Computed values

| Compound | Symmetry | Case | Functional | Result | measured |
|---|---|---|---|---|---|
| α-FeF$_{3}$ | - | transition: Néel | HSE06 fit to orders | mean-field Néel temperature by the fit to orders in HSE06 497 K; Curie-Weiss temperature by the fit to orders in HSE06 -523 K; magnon bandwidth by the fit to orders in HSE06 51 meV; magnon speed by the fit to orders in HSE06 17.1 km/s | Curie-Weiss temperature = -610 K (crystalline) |
| beta-NiC$_{2}$O$_{4}$ | - | transition: Néel | HSE06 fit to orders | mean-field Néel temperature by the fit to orders in HSE06 60 K; Curie-Weiss temperature by the fit to orders in HSE06 -57 K; magnon bandwidth by the fit to orders in HSE06 16 meV; magnon speed by the fit to orders in HSE06 9.0 km/s | - |
| cubic V$_{2}$SiO$_{4}$ | Fd$\bar{3}$m | transition: Néel | HSE06 fit to orders | mean-field Néel temperature by the fit to orders in HSE06 678 K; Curie-Weiss temperature by the fit to orders in HSE06 -2095 K | - |
| orthorhombic VO | Pmmn | transition: Néel | HSE06 fit to orders | mean-field Néel temperature by the fit to orders in HSE06 1266 K; Curie-Weiss temperature by the fit to orders in HSE06 -2454 K; magnon bandwidth by the fit to orders in HSE06 240 meV; magnon speed by the fit to orders in HSE06 65.9 km/s | - |